First-principles data

We ran r2SCAN on HSE06 geometries on chromium at the silicon position in alpha-quartz silica (space group P3$_2$21) (charge -2, spin 2, about C2 symmetry, nucleus: Cr with 4 O at 1.97 to 1.98 Å, part of the defect and with the most spin) (remark: transition-metal guests' couplings missed their lab check; the orbital term is left out, and may be large; in a test radical the isotropic part was over 25% off the all-electron value) and found that its isotropic ⁵³Cr hyperfine coupling constant is 15.0 MHz and its ⁵³Cr dipolar hyperfine coupling A$_{dip}$ (A∥ = A$_{iso}$ + 2A_dip) is -4.63 MHz.